compound	case	method	remark	highest filled level relative to the polar Pca21 phase's (aligned at the anions) [eV]	lowest empty level relative to the polar Pca21 phase's (aligned at the anions) [eV]
antipolar HfO$_{2}$ (Pbca) with Y at 12.5% of cation sites and 3.12% of O sites left vacant for charge compensation, dopants filling neighbouring cation planes sequentially, planes normal to c of the polar phase	Hf$_{28}$Y$_{4}$O$_{62}$ supercell, cell shape and volume relaxed to zero stress	HSE06 on r2SCAN+rVV10 geometries	not checked against measurements; a more distorted form of the stress-free polar phase is lower	0.02	0.68
antipolar orthorhombic (Pbca) Hf0.5Zr0.5O2 with Al on 6.25% of the cation sites and P on 6.25% of the cation sites	stress-free, one quasi-random Hf14Zr14Al2P2O64 cell	HSE06 on r2SCAN+rVV10 geometries	not checked against measurements	0.18	-0.21